DFT results

r²SCAN predicts that neutral antisite tin on the palladium sublattice in SnPdS (Pca21) (24-atom cell, from the pure elements) has a defect formation energy of 2.00 eV.